Crystal & Symmetry & System & Functional & Remark & Result \\
\hline
tetragonal Mg$_4$RhAg & P4/mmm, tetragonal & - & WC & - & density of states within about 0.2 eV of the Fermi level 0.283 states/eV per atom \\
hexagonal WC & P-6m2 & +3% biaxial strain in the (11-20) plane, other dimensions held & LDA (VWN) & - & density of states within about 0.2 eV of the Fermi level 0.149 states/eV per atom \\
cubic Laves phase NbCo$_2$ & - & +3% uniaxial strain parallel to [111] & HSE12s & - & density of states within about 0.2 eV of the Fermi level 0.647 states/eV per atom; energy relative to the unstrained cell 4.983 meV/atom; uniaxial stress, positive in tension 3.348 GPa \\
trigonal NaCsTa$_2$S$_4$ & P$\bar{3}$m1, trigonal & - & LDA & - & density of states within about 0.2 eV of the Fermi level 0.118 states/eV per atom \\
monoclinic Ag$_2$ScPd$_2$ & C2/m, monoclinic & - & HSE03 & - & density of states within about 0.2 eV of the Fermi level 0.370 states/eV per atom \\
orthorhombic ZrSbSe & Immm, orthorhombic & - & PBEsol & - & density of states within about 0.2 eV of the Fermi level 0.179 states/eV per atom; shear modulus (Hill average) 52.97 GPa; Young's modulus (Hill average) 132.4 GPa; Poisson's ratio (Hill average) 0.250; longitudinal speed of sound in a polycrystal 4.714 km/s; transverse speed of sound in a polycrystal 2.722 km/s \\
cubic Al & Pm$\bar{3}$n, cubic & - & r2SCAN & - & density of states within about 0.2 eV of the Fermi level 0.381 states/eV per atom \\
trigonal SnVAsO$_6$ & P312, trigonal & - & r2SCAN+rVV10 & not the ground state & density of states within about 0.2 eV of the Fermi level 0.202 states/eV per atom; spin polarisation near the Fermi level 94.91 %; largest spin moment on one atom 1.536 μB \\
tetragonal Ca$_2$HgNSb & P4/mmm, tetragonal & - & SCAN & - & density of states within about 0.2 eV of the Fermi level 0.274 states/eV per atom \\
hexagonal SrPdSb & P$\bar{6}$m2, hexagonal & - & PBEsol & - & density of states within about 0.2 eV of the Fermi level 0.510 states/eV per atom; mean Fermi velocity 5.864 10⁵ m/s \\
hexagonal Ti$_2$InO & P6$_3$/mmc, hexagonal & - & PBEsol & - & density of states within about 0.2 eV of the Fermi level 0.778 states/eV per atom; shear modulus (Hill average) 66.98 GPa; Young's modulus (Hill average) 173.7 GPa; elastic constant C11 207.1 GPa; elastic constant C12 79.67 GPa; elastic constant C13 122.9 GPa \\
tetragonal FePd$_2$Cu & P4/mmm, tetragonal & -1.5% uniaxial strain parallel to [001] & PBEsol+SOC & - & density of states within about 0.2 eV of the Fermi level 0.726 states/eV per atom; largest spin moment on one atom 3.033 μB; largest orbital moment on one atom, in size 0.073 μB \\
ZrRu2Sn & Fm-3m & - & SOGGA11 & - & density of states within about 0.2 eV of the Fermi level 0.122 states/eV per atom \\
rhombohedral NaZr$_2$BiTe$_2$ & R$\bar{3}$m, rhombohedral & - & TPSS & - & density of states within about 0.2 eV of the Fermi level 0.410 states/eV per atom \\
orthorhombic HfTaWMo & Cmm2, orthorhombic & in the unit cell of TiTaWMo & PBEsol & - & density of states within about 0.2 eV of the Fermi level 0.905 states/eV per atom; mean Fermi velocity 4.697 10⁵ m/s; Drude plasma energy (mean over directions) 7.413 eV; resistivity times mean free path, ρλ (mean over directions) 6.208 10⁻¹⁶ Ω m² \\
tetragonal PdNiGe & P4/nmm, tetragonal & - & rev-vdW-DF2 & - & density of states within about 0.2 eV of the Fermi level 0.170 states/eV per atom \\
tetragonal Cu$_2$Al$_3$ & I4/mmm, tetragonal & - & r2SCAN & - & density of states within about 0.2 eV of the Fermi level 0.322 states/eV per atom \\
monoclinic BaBiAs & P2$_1$/m, monoclinic & in the unit cell of BaSbAs & HSE06 & doubtful & density of states within about 0.2 eV of the Fermi level 0.283 states/eV per atom \\
monoclinic Y$_4$PAsBi$_2$ & P2/m, monoclinic & in the unit cell of Sc$_4$PAsBi$_2$ & r2SCAN & - & density of states within about 0.2 eV of the Fermi level 0.160 states/eV per atom \\
monoclinic Y$_2$ZnIn$_3$ & Cm, monoclinic & - & r2SCAN & - & density of states within about 0.2 eV of the Fermi level 0.502 states/eV per atom; Drude plasma energy (mean over directions) 3.704 eV; resistivity times mean free path, ρλ (mean over directions) 20.41 10⁻¹⁶ Ω m² \\
orthorhombic Ti$_2$HfCN$_2$ & Imm2, orthorhombic & in the unit cell of Ti$_2$NbCN$_2$ & HSE03 & - & density of states within about 0.2 eV of the Fermi level 0.285 states/eV per atom \\
tetragonal AgCuPS$_4$ & I$\bar{4}$, tetragonal & (001) in-plane biaxial strain of -4.5%, no out-of-plane cell relaxation & AM05 & - & density of states within about 0.2 eV of the Fermi level 0.711 states/eV per atom \\
rhombohedral V$_2$PdN & R$\bar{3}$m, rhombohedral & - & LDA & - & density of states within about 0.2 eV of the Fermi level 0.799 states/eV per atom; mean Fermi velocity 3.515 10⁵ m/s \\
rhombohedral Ta$_2$Ni$_3$Ir & R$\bar{3}$m, rhombohedral & - & PBEsol & doubtful: the average over energy may be far from the value at the Fermi level itself, and can even change the other way & density of states within about 0.2 eV of the Fermi level 1.056 states/eV per atom \\